## Sn2Se [P6_3/mmc, no. 194]
MACE-MPA-0 (machine-learned potential) results
wavenumber of the lowest-lying optical phonon at the Brillouin zone centre (negative if imaginary): -37.67 cm-1

## W3Te4S2 [P1, no. 1]
optB88-vdW results
formation enthalpy: -0.31 eV/atom

## YHfPt4Si2 [P-6m2]
BEEF-vdW results
formation enthalpy: -0.96 eV/atom

## CdBaH2O2At2 [Cm, no. 8]
r2SCAN+rVV10 results
computed E_g^dir: 2.434 eV

## ScSbF6 [C2/m, no. 12], on the lattice of InSbF6
r2SCAN50 results
computed electronic band gap: 8.67 eV

## Ba4Se3Te [Pmmm, no. 47]
r2SCAN50 results
computed electronic band gap: 4.84 eV

## RbCd3ZnPAs2 [Pmm2]
PBEsol results
formation enthalpy: -0.19 eV/atom

## ZnAg2Cl4 [I-42m, no. 121]
GFN1-xTB (tight binding) results
wavenumber of the lowest-lying optical phonon at the Brillouin zone centre (negative if imaginary): 40.90 cm-1

## Sc2TeS [R3m, no. 160]
LDA results
formation enthalpy: -1.75 eV/atom

## Pd3Zn [Pm-3m], -1.5% biaxial strain in the (001) plane
HSE12 results
DOS near E_F (about ±0.2 eV): 0.631 states/eV per atom
average v_F: 5.052 10⁵ m/s
strain energy E_s: -3.781 meV per atom
mean in-plane normal stress in the tension-positive convention: 0.650 GPa

## GaIr2Sc [Fm-3m, no. 225]
HSE12 results
wavenumber of the lowest-lying optical phonon at the Brillouin zone centre (negative if imaginary): 167.4 cm-1

## LiO [P42/mnm], -1% biaxial strain in the (001) plane
PET-MAD-S 1.6 (machine-learned potential) results
strain energy E_s: 0.365 meV per atom
mean in-plane normal stress in the tension-positive convention: -0.604 GPa

## orthorhombic V2O5 [Pmmn, no. 59], -1.5% biaxial strain in the (100) plane
r²SCAN results
ε_s: 17.6
expt.: unstrained V2O5 (Pmmn): static permittivity = 14

## Al3PAsSb [C222_1, no. 20]
HSE06 results
computed electronic band gap: 1.84 eV

## PbCdTeO6 [P312, no. 149]
LAK results
formation enthalpy: -1.25 eV/atom

## AuIn4Sb2As3 [Imm2, no. 44]
MACE-MPA-0 (machine-learned potential) results
formation enthalpy: -0.12 eV/atom

## TaRu4Ti3 [Pmmm, no. 47]
r²SCAN results
atomic volume: 14.7 Å³ per atom

## CrB2 [P6_3/mmc, no. 194]
r²SCAN results
DOS near E_F (about ±0.4 eV): 0.364 states/eV per atom

## AuNaCs2O [P4/mmm, no. 123]
HSE06 results
formation enthalpy: -0.69 eV/atom

## AlCo2Ge2 [P-3m1, no. 164], on the lattice of Co2AlSi2
HSE06 results
computed electronic band gap: 0.00 eV

## La2GaAl2Ge [P-6m2], -0.5% biaxial strain in the (0001) plane
rev-vdW-DF2 results
atomic volume: 24.0 Å³ per atom

## GaRuCa2N [P4/mmm, no. 123]
HSE06 results
wavenumber of the lowest-lying optical phonon at the Brillouin zone centre (negative if imaginary): -29.22 cm-1

## HgMn3S2Te2 [P3m1, no. 156]
optB88-vdW results
remark: not the ground state
DOS near E_F (about ±0.2 eV): 0.475 states/eV per atom
near-E_F spin polarization: -74.58 %
max. atomic spin moment m_s: 4.353 Bohr magnetons

## Ti4Ga3 [P6/mmm]
PBEsol results
DOS near E_F (about ±0.2 eV): 0.428 states/eV per atom
Voigt–Reuss–Hill shear modulus: 102.9 GPa
E_VRH: 244.5 GPa
C11: 274.2 GPa
C12: 54.18 GPa
C13: 66.24 GPa

## Pb2Cd2SeTe3 [R3m, no. 160], on the lattice of Cd2Hg2SeTe3
PBEsol0+SOC results
computed electronic band gap: 1.33 eV

## Cu2AgAsSe4 [I-42m, no. 121]
PBEsol results
DOS near E_F (about ±0.2 eV): 0.204 states/eV per atom

## RbZnScBr6 [P312]
HSE06 results
computed E_g^dir: 4.241 eV
Voigt–Reuss–Hill shear modulus: 6.08 GPa
E_VRH: 16.02 GPa
C11: 32.61 GPa
C12: 14.81 GPa
C13: 9.17 GPa

## MgGeN2 [R-3m, no. 166], -3% biaxial strain in the (10-10) plane, other dimensions held
r²SCAN results
nearest-neighbor distance averaged over all atoms: 2.025 angstrom
minimum first-shell coordination distance d_min of Mg: 2.129 angstrom
maximum distance from Mg to its first-shell neighbors: 2.146 angstrom

## BiIn6Sb2Te2Se [C2/m, no. 12]
PET-MAD-S 1.6 (machine-learned potential) results
Voigt–Reuss–Hill shear modulus: 26.40 GPa
E_VRH: 67.30 GPa
highest zone-center phonon frequency of the computed cell: 140.3 cm-1
Poisson's ratio (Voigt–Reuss–Hill average): 0.275
aggregate compressional wave velocity V_P: 3.449 km/s
transverse acoustic velocity v_T in polycrystalline form: 1.923 km/s

## Mn2Au3 [I4/mmm, no. 139]
r²SCAN results
remark: not the ground state
formation enthalpy: -0.30 eV/atom

## Cs2LaLuS4 [P-3m1]
r²SCAN results
formation enthalpy: -2.13 eV/atom

## InAl4As4Sb [R3m]
LDA results
atomic volume: 24.5 Å³ per atom